{"compound": "α-cristobalite SiO2(101) with 4.9 single silanols per nm²", "system": "reaction O-Mn(EtCp)* + N2H4 → O-Mn(NHNH2)* + EtCpH (co-reactant's ligand exchange; following O-H* + Mn(EtCp)2 → O-Mn(EtCp)* + EtCpH; the grafted Mn is bonded to one O and one OH of the surface), 1.63 nm² cell", "method": "transition-state theory on r2SCAN+rVV10", "remark": "this method missed its lab check on barriers; the products lie above the transition state", "common logarithm of the rate constant in s⁻¹ for the adsorbed reactant to cross the barrier at 400 °C": 5.8}
{"compound": "otherwise clean Si(001)-2×1", "system": "reaction Ga(CH3)2* → GaCH3* + CH3* (decomposition of an adsorbed fragment; the group's CH3 moves to a surface Si atom that is three or more bonds from its site, and its Ga atom bonds to a surface Si atom that is two bonds from its site) at the two atoms of one dimer (Si-Ga(CH3)2 and Si-CH3), 2.36 nm² cell", "method": "transition-state theory on r2SCAN+rVV10", "remark": "this method missed its lab check on barriers; a state with two lone dangling bonds may have a lower, spin-polarized form; the reference surface relaxed to a lower form", "log10 of k in 1/s for the activated step at a temperature of 400 °C": 10.8, "log10 of k in 1/s for the activated step at a temperature of 600 °C": 11.1, "log10 of k in 1/s for the activated step at a temperature of 800 °C": 11.3, "log10 of k in 1/s for the activated step at a temperature of 1000 °C": 11.5}
{"compound": "β-Si3N4(0001) (NH2: 6.0/nm², NH: 6.0/nm²)", "system": "reaction N-H* + SiMe2(OMe)2 → N-SiMe2(OMe)* + MeOH (first ligand exchange), computational cell spanning 1.50 nm^2", "method": "transition-state theory on HSE06-D3(BJ)//r2SCAN+rVV10", "remark": "r2SCAN+rVV10 missed its lab check on barriers; a higher saddle may lie on the way", "lg(k/s⁻¹) for passage over the barrier from the adsorbed state at 100 °C": -3.9, "lg(k/s⁻¹) for passage over the barrier from the adsorbed state at 200 °C": -0.8, "lg(k/s⁻¹) for passage over the barrier from the adsorbed state at 300 °C": 1.2, "lg(k/s⁻¹) for passage over the barrier from the adsorbed state at 400 °C": 2.6}
{"compound": "Cl/Si0.5Ge0.5(100)-(2×1) at a coverage of one Cl on each dimer atom", "system": "etch step (*Ge)GeCl3 + *Si-Cl → *Ge-*Si + GeCl4(g), where the two that stay were already bonded before the step (GeCl4 leaving, with a neighbour's Cl; once the site has reacted with 2 HCl), initial-state bond distances at the Ge site: 2.15, 2.15 and 2.16 Å to Cl, 2.49 Å to another Ge, with the 2.49 Å bond breaking, surface cell of 1.22 nm²", "method": "transition-state theory on rev-vdW-DF2//r2SCAN+rVV10", "remark": "r2SCAN+rVV10 missed its lab check on barriers; includes the strain of a crowded layer; one random arrangement of the alloy; the products lie above the transition state", "log (base 10) of the elementary rate constant for barrier crossing, in 1/s, at a temperature of 25 °C": -7.4, "log (base 10) of the elementary rate constant for barrier crossing, in 1/s, at a temperature of 250 °C": 1.9, "log (base 10) of the elementary rate constant for barrier crossing, in 1/s, at a temperature of 600 °C": 6.8}